We ran r²SCAN on boron trapped by the nickel vacancy in trinickel silicide (Pm-3m, no. 221) (B adjacent to 8 Ni and 4 Si, including the cost of creating the vacancy, alpha-rhombohedral boron as B source, elemental reservoir for the removed Ni) (remark: not checked against measurements) and found that its solution energy (without zero-point energy) is 1.03 eV.
We ran r²SCAN on interstitial S in CoAl (Pm-3m) (most stable site, S next to 4 Co and 2 Al, S taken from H2S with release of H2) (remark: not checked against measurements; run without spin, though r2SCAN would give the crystal moments; the small cell strains the interstitial, raising its energy) and found that its solution energy (without zero-point energy) is 6.23 eV and its solution energy (with zero-point energy) is 6.17 eV.
We ran PBEsol on r2SCAN geometries on the point defect Ag_Sc in scandium trialuminide (Pm-3m, no. 221) (rich limits from the elemental reference phases or the onset of spontaneous vacancy formation, neglecting secondary compound phases) (remark: not checked against measurements) and found that its solution energy (Al-rich, Ag from bulk Ag) is 0.88 eV and its solution energy (Sc-rich, Ag from bulk Ag) is 2.77 eV.
We ran r²SCAN on Mg_i in a-SiCN:H ([H] = 39 at.%) (charge state +2, E_F at midgap, averaged over the lowest-energy site of each cell) (remark: not checked against measurements; the glass is a bond-switching model; the glass settled further in some cells) and found that its solution energy (against bulk Mg) is 1.55 eV and its solution energy (against a free Mg atom) is -0.16 eV.
When the P–vacancy complex in tungsten (Im-3m, no. 229) (vacancy creation plus P insertion beside 14 W, PH₃ dissociating to supply P and give off H₂) is calculated with r²SCAN (remark: not checked against measurements), the solution energy (without zero-point energy) is 1.45 eV and the solution energy (with zero-point energy) is 1.24 eV.
We ran r²SCAN on Ru_i in a-SiCN:H ([H] = 21 at.%) (charge state +1, E_F at midgap, averaged over the lowest-energy site of each cell) (remark: not checked against measurements; the glass is a bond-switching model; the guest binds to a flaw of the glass in some cells; the glass settled further in some cells) and found that its solution energy (against bulk Ru) is 1.32 eV and its solution energy (against a free Ru atom) is -4.95 eV.
We ran optB86b-vdW on r2SCAN geometries on the point defect La_Si in tungsten disilicide (I4/mmm, no. 139) (remark: not checked against measurements; may not be converged with the cell's size) and found that its solution energy (against bulk La and bulk Si) is 5.22 eV.
When an extra Cu atom in amorphous GeSe2 (charge +1, Fermi level at mid-gap, mean over cells' lowest sites) is calculated with PBEsol on r2SCAN geometries (remark: not checked against measurements; a learned potential made the glass; the guest binds to a flaw of the glass in some cells; the glass settled further in some cells), the solution energy (against bulk Cu) is 0.02 eV and the solution energy (against a free Cu atom) is -4.06 eV.
When one Kr atom in amorphous carbon-doped silicon oxide (SiCOH) with a methyl/Si molar ratio of two thirds (represented by Si₂₇C₁₈O₄₅H₅₄) (site of lowest insertion energy in one supercell, nearest atom of the unperturbed glass 2.64 Å from its center, tightest contact Kr–H 2.87 Å) is calculated with r2SCAN on r2SCAN+rVV10 geometries (remark: not checked against measurements; the glass is a bond-switching model), the solution energy (from the free gas, negative if bound) is 0.07 eV.
We ran DD-PBE0 on r2SCAN geometries on an extra Cu atom in amorphous TiO2 (charge +1, Fermi level at mid-gap, mean over cells' lowest sites) (remark: not checked against measurements; a learned potential made the glass) and found that its solution energy (against a free Cu atom) is -3.63 eV.
When one HCl molecule in hydrogenated amorphous silicon carbonitride (a-SiCN:H, 21 at.% H, Si₄₆N₃₂C₂₆H₂₈ cell) (site of lowest insertion energy in one supercell, nearest atom of the unperturbed glass 2.68 Å from its center, tightest contact H–N 1.68 Å) is calculated with r2SCAN+rVV10 (remark: not checked against measurements; the glass is a bond-switching model; for the intact gas, which may also react with the glass), the solution energy (from the free gas, negative if bound) is -0.58 eV and the zero-point correction to the solution energy is 0.05 eV.
When one NO molecule in non-crystalline Si₄O₅N₂ (site of lowest insertion energy in one supercell, nearest atom of the unperturbed glass 2.69 Å from its center, tightest contact N–O 2.72 Å) is calculated with PBE0-D3(BJ) on r2SCAN+rVV10 geometries (remark: not checked against measurements; a learned potential made the glass; the search can miss sites where the gas takes an electron or reacts), the solution energy (from the free gas, negative if bound) is -0.16 eV.
We ran r²SCAN on the point defect Co_Ru in ruthenium aluminide (Pm-3m, no. 221) (remark: not checked against measurements) and found that its solution energy (against bulk Co and bulk Ru) is 0.40 eV.
We ran DD-PBE0 on r2SCAN geometries on a-SiO₂ (1 OH : 6 Si) with a single Li interstitial (charge state +1, E_F at midgap, averaged over the lowest-energy site of each cell) (remark: not checked against measurements; the glass is a bond-switching model) and found that its solution energy (against a free Li atom) is -4.38 eV.
We ran r2SCAN+rVV10 on rescaled r2SCAN geometries on the point defect Cᵢ in titanium monosilicide (Pnma, no. 62) (ground-state site, C source: CH₄, by-product: H₂) (remark: not checked against measurements) and found that its solution energy (without zero-point energy) is 2.88 eV and its solution energy (with zero-point energy from r2SCAN) is 2.32 eV.
When one HF molecule in borophosphosilicate glass with three B and two P to 14 Si (modelled as Si28B6P4O75) (at one cell's lowest site, centred 2.1 Å from the nearest atom of the undisturbed glass, closest contact H to O 1.39 Å) is calculated with r2SCAN on r2SCAN+rVV10 geometries (remark: not checked against measurements; the glass is a bond-switching model; for the intact gas, which may also react with the glass), the solution energy (from the free gas, negative if bound) is -0.55 eV.
When hydrogen trapped by the aluminum vacancy in vanadium aluminum carbide (P6₃/mmc, no. 194) (H coordinated by 3 V, vacancy formation energy included, H referenced to H₂ gas and removed Al to elemental Al) is calculated with RPBE on rescaled r2SCAN geometries (remark: not checked against measurements), the solution energy (without zero-point energy) is 2.12 eV and the solution energy (with zero-point energy from r2SCAN) is 2.19 eV.
We ran HSE06 on r2SCAN geometries on a single Na atom inserted into the a-Si:H network at 10 at.% H (charge state +1, E_F at midgap, averaged over the lowest-energy site of each cell) (remark: not checked against measurements; a learned potential made the glass; the glass settled further in some cells) and found that its solution energy (against a free Na atom) is -1.94 eV.
When an extra lanthanum atom in amorphous hydrogenated silicon carbide (a-SiC:H) with H content of 42% (charge state +1, E_F at midgap, averaged over the lowest-energy site of each cell) is calculated with PBEsol on r2SCAN geometries (remark: not checked against measurements; the glass is a bond-switching model), the solution energy (against bulk La) is 0.50 eV and the solution energy (against a free La atom) is -4.25 eV.
When chlorine trapped by the osmium vacancy in AlOs (Pm-3m, no. 221) (Cl adjacent to 8 Al and 5 Os, including the cost of creating the Os vacancy, relative to gas-phase Cl₂ and pure osmium) is calculated with PBEsol on rescaled r2SCAN geometries (remark: not checked against measurements), the solution energy (without zero-point energy) is 2.67 eV and the solution energy (with zero-point energy from r2SCAN) is 2.68 eV.
When an extra Zn atom in amorphous SiO2 (charge +2, Fermi level at mid-gap, mean over cells' lowest sites) is calculated with r2SCAN+rVV10 on r2SCAN geometries (remark: not checked against measurements; a learned potential made the glass), the solution energy (against bulk Zn) is 2.73 eV and the solution energy (against a free Zn atom) is 1.04 eV.
We ran r2SCAN+rVV10 on rescaled r2SCAN geometries on fluorine trapped by the silicon vacancy in ruthenium monosilicide (Pm-3m, no. 221) (F with 8 Ru and 6 Si neighbors, incl. vacancy formation, μ_F from HF with H₂ released, μ_Si from pure Si) (remark: not checked against measurements) and found that its solution energy (without zero-point energy) is 2.65 eV and its solution energy (with zero-point energy from r2SCAN) is 2.58 eV.
When Mo_i in a-SiCN:H ([H] = 39 at.%) (charge state +2, E_F at midgap, averaged over the lowest-energy site of each cell) is calculated with HSE06 on r2SCAN geometries (remark: not checked against measurements; the glass is a bond-switching model; the glass settled further in some cells), the solution energy (against a free Mo atom) is -0.47 eV.
We ran optB86b-vdW on r2SCAN geometries on Ir on Al's site in CuAl2 (I4/mcm) (remark: not checked against measurements) and found that its solution energy (against bulk Ir and bulk Al) is -0.18 eV.